Calculated properties

## Zn2SnO4 (zinc tin oxide) (#91), Ba-on-Zn substitution, at the 4c position, 4 × O at ⟨d⟩ = 1.99 Å
hybrid DFT (HSE06) results
remark: a charge may not be stable
zero phonon line (electron capture at charge +1): 3.12 eV
relaxation energy (electron capture at charge +1): 0.64 eV
mean phonon energy (electron capture at charge +1): 64 meV
lower bound on the Huang Rhys factor (electron capture at charge +1): 10.1
classical barrier to nonradiative capture (electron capture at charge +1): 2.38 eV
emission peak if radiative (electron capture at charge +1): 2.48 eV

## elementary step HCOOH* → COOH* + H* on Rh(111) precovered with 1.9 cyclopentadienyl groups per nm², simulation cell of 1.57 nm² in the surface plane
optB88-vdW//rev-vdW-DF2 results
remark: the same calculation in rev-vdW-DF2 missed its lab check on clean surfaces' barriers; an adsorbed state may be short-lived
activation barrier from the adsorbed reactant: 0.46 eV

## Si3N4/Al0.25Ga0.75N structure with polar interfaces, N atom (bonded to 2 H at 1.03 to 1.04 Å, 1 Si at 1.79 Å and 1 Ga at 1.99 Å; bonded to the added H; 1.2 Å into the amorphous Si3N4 from the interface at the metal face (0001) of Al0.25Ga0.75N) at interstitial H (charge +1; 1.8 Å into the amorphous Si3N4 from the interface at the metal face (0001) of Al0.25Ga0.75N) in a stack
PBEsol ΔSCF on HSE06 geometries results
remark: atoms' shifts narrowly missed their lab check; one small model of the interface; includes a wider rearrangement of the stack; a bond of the stack has broken; includes this model's interface dipole
final-state (screening) part of the N 1s shift (relative to the mean line inside the Al0.25Ga0.75N without the defect): 0.91 eV

## an O vacancy near the interface of orthorhombic HfO2(100) on amorphous Al2O3, 5.8 Å into the orthorhombic HfO2 from interface 2, at a site bonded to 3 Hf
hybrid DFT (HSE06) results
remark: one site in one model; this method missed its lab check
effective correlation energy U (charge +1): 0.45 eV
effective correlation energy U (charge 0): 1.30 eV
effective correlation energy U (charge -1): -0.09 eV

## amorphous indium-zinc oxide (1:2 In:Zn), O atom (bonded to 1 In and 3 Zn; 3.26 Å from the defect) at interstitial H (charge -1; as H on metal; nearest metals Zn at 1.7 Å, In at 2.0 Å, Zn at 2.7 Å, In at 2.8 Å and Zn at 2.9 Å)
LAK on r²SCAN geometries results
remark: such values missed their lab check; a learned potential made the glass; usually not the lowest form at this charge; includes a lasting rearrangement of the glass
quadrupole coupling C_Q of ¹⁷O: -2.45 MHz

## α-Al2O3 (#167), Ga-Mg pair (Ga_Al–Mg_Al), charge 0, spin 1/2, about C1 symmetry, nucleus: O with 3 Al at 1.87 to 2.01 Å and 1 Ga at 1.89 Å, 2.85 Å from the atom with the most spin
hybrid DFT (HSE06) results
principal ¹⁷O hyperfine value (smallest in size): 4.18 MHz
principal ¹⁷O hyperfine value (middle in size): 4.37 MHz
principal ¹⁷O hyperfine value (largest in size): -9.20 MHz
core-polarization part of the isotropic ¹⁷O hyperfine coupling: 3.50 MHz

## 4H-CSi (#186), Mg-C pair (Mg_Si–C_i), 4H polytype, charge +1, spin 1/2, on the quasi-cubic site of Si, about Cs symmetry, nucleus: Si with 4 C at 1.87 to 1.88 Å, 2.52 Å from the atom with the most spin, mean of 2 alike
r²SCAN on HSE06 geometries results
net spin on the atom (in its Voronoi cell): 0.021 electrons

## amorphous GeS2, one CO2 molecule, at one cell's bottleneck, centred 2.53 Å from the nearest atom of the undisturbed glass, closest contact O to S 2.82 Å
r²SCAN on r²SCAN+rVV10 geometries results
remark: not checked against measurements; a learned potential made the glass
barrier to permeation (highest point of the easiest path through the glass, relative to the free gas): 0.61 eV
barrier to diffusion (highest point of the easiest path through the glass, relative to the lowest site): 0.77 eV

## exchange equilibrium [MoO3(C6H4O2)]^2- + C6H6O2 <=> [MoO2(C6H4O2)2]^2- + H2O in aqueous medium, ligand, in any protonation state: catecholate
PBE0-D3(BJ)/SMD//B3LYP-D4 with no outer waters results
remark: not checked against measurements, and ωB97M-V/SMD's mean absolute error on binding constants is 9.3 log units
log10 of the equilibrium constant at 25 °C: 3.1

## beta-N4Si3 (#176), C-vacancy pair (C_Si–v_N), N site with 3 Si ligands, mean bond length 1.74 Å, net spin moment 1 μB when the charge is 0 and 0 μB when it is -1, metastable geometry at charge 0
DFT (r2SCAN) results
remark: such energies were too low in their lab check
vertical emission energy if radiative (electron capture at charge 0): 1.07 eV
vertical photoionization energy (electron release from charge -1): 3.21 eV
vertical emission energy if radiative (hole capture at charge -1): 1.78 eV
vertical photoionization energy (hole release from charge 0): 3.92 eV

## β-Ga2O3 (C2/m), Rh on Ga's site, charge +1, spin 1/2, on the Ga site with 6 O at a mean 2.00 Å, about Cs symmetry, nucleus: Ga with 4 O at 1.82 to 1.88 Å, 3.36 Å from the atom with the most spin, mean of 2 alike
hybrid DFT (HSE06) results
remark: the sign means little, as η is near 1
quadrupole coupling eQVzz/h of ⁶⁹Ga: 22.1 MHz
field-gradient asymmetry η: 0.95

## monoclinic Ga2O3 (β phase, C2/m) with a substitutional Se density of 6.3×10²⁰/cm³ (1.11% of the O lattice sites), q = 0 dopants in a periodic supercell, 3 Ga first neighbours incl. 1 tetrahedral Ga, undoped-host r2SCAN lattice parameters, scalar-relativistic
TASK on r²SCAN geometries results
remark: not checked against measurements
shift of the valence band edge on doping (aligned at the host's cores): -0.050 eV
spectral weight kept by the valence band edge: 84 %
share of the valence band edge on Se: 0.7 %
shift of the conduction band edge on doping (aligned at the host's cores): 0.053 eV
spectral weight kept by the conduction band edge: 98 %
share of the conduction band edge on Se: 0.7 %

## 3-layer stack of α-In2Se3-type In2S3 (fourfold side up) in AcBbA BaCcB CbAaC stacking, stacking written from the bottom layer up, anion sites capitalized
r²SCAN+rVV10 results
remark: not checked against measurements; rough, as the gap is nearly or fully closed
valence band maximum relative to the vacuum above (at 0.29 of the way from Γ to M): -3.938 eV
share of the valence band maximum on layer 1 from the bottom: 100 %
share of the valence band maximum on layer 2 from the bottom: 0.00 %
share of the valence band maximum on layer 3 from the bottom: 0.00 %
conduction band minimum relative to the vacuum above (at Γ): -3.975 eV
share of the conduction band minimum on layer 1 from the bottom: 100 %

## H2O2* dissociation to OOH* + H* on CO/Ir(111) with 7.8 CO species/nm², simulation cell of 1.03 nm² in the surface plane
optB88-vdW//rev-vdW-DF2 results
remark: the same calculation in rev-vdW-DF2 missed its lab check on clean surfaces' barriers; the layer rearranges into a higher form than its reference, and a lower one may exist
activation barrier from the adsorbed reactant: 0.62 eV

## amorphous InGaZnO4 (cooled at 270 K/ps), O atom (bonded to 2 Ga and 1 Zn; 2.64 Å from the defect) at an O vacancy with one H 2.1 Å away (charge -1; as H on metal; the missing O was bonded to 1 Ga and 3 Zn; the metals nearest to the vacant site are Ga at 1.7 Å, Zn at 1.8 Å, Zn at 2.0 Å, Zn at 2.6 Å and Zn at 2.7 Å)
HSE06 on r²SCAN geometries results
remark: such values missed their lab check; a learned potential made the glass; it may ionize in a larger cell; metals trap two of the electrons, and in HSE06 such forms are almost never as stable as charge +1; includes a lasting rearrangement of the glass
quadrupole coupling C_Q of ¹⁷O: -4.65 MHz

## HCO(ads) on N(CH3)2-precovered Mo(110) with a N(CH3)2 areal density of 2.7 × 10^14 cm⁻², simulation cell of 1.12 nm² in the surface plane
rev-vdW-DF2 results
shortest bond from adsorbate C to surface Mo: 2.13 Å
shortest bond from adsorbate O to surface Mo: 2.06 Å
C-H bond length within the adsorbate: 1.11 Å
C-O bond length within the adsorbate: 1.44 Å